{"compound": "first transition state in the aqueous oxidation of the Si-P bond of Si(OH)3-PH2 (a cluster model of phosphorus-doped silicon) by peracetic acid", "system": "3 further explicit waters, etchant at 1 mol/L, multistep oxidation; at this point: P-O forms, O-O breaks and H transfer", "method": "B3LYP-D4/C-PCM", "distance between the central Si and the leaving P [Å]": 2.262, "absolute value of the imaginary frequency [cm^-1]": 501}